Calculated properties

Compound  Space group  System  Functional  Remark  Ionization potential [eV]
ordered Sn$_{0.5}$Ge$_{0.5}$Se  Pmc2$_{1}$  two-dimensional crystal, 3L  rev-vdW-DF2  doubtful  5.0
AlAuSe$_{2}$  Pmn2$_{1}$  two-dimensional crystal, 4L  PBE+D3  -  4.7